Calculated properties

Crystal  Case  Method  Remark  Result
bare Si(001)-2×1 surface with one Ge atom buried just below the reaction site  reaction GeH4(g) → GeH3* + H* (dissociative adsorption) at the two atoms of one dimer (bare Si and bare Si), surface cell area 2.36 nm²  r2SCAN+rVV10  this method missed its lab check on barriers  E_a from the adsorbed state 0.32 eV; transition-state energy relative to the separated reactants -0.15 eV; backward reaction barrier 2.28 eV
a single Mo adatom at a close-packed step, with In in every second site of its edge, of Mo(110)  -  transition-state theory on r2SCAN+rVV10  this method missed its lab check on barriers; the adatom is metastable, as it's lower once it enters or rearranges the surface; the slab's magnetism may be an artefact; the added element's arrangement is assumed  hopping rate per path along the step edge, at its foot, at 25 °C 0.010 s⁻¹; hopping rate per path along the step edge, at its foot, at 100 °C 7.4 s⁻¹; hopping rate per path along the step edge, at its foot, at 250 °C 14000 s⁻¹; hopping rate per path along the step edge, at its foot, at 400 °C 900000 s⁻¹